Calculated properties

crystal & space group & system & functional & remark & activation energy for diffusion with a frozen-in vacancy concentration [eV] \\
\hline
Ni3Si & Pm-3m & Ge migration by the vacancy mechanism, starting from Ge on Ni's site and a vacancy of Ni, whose lowest pair has Ge moved to Si's site & PBEsol on r2SCAN geometries & the same calculation in r2SCAN missed its lab check; an upper bound & 0.79 \\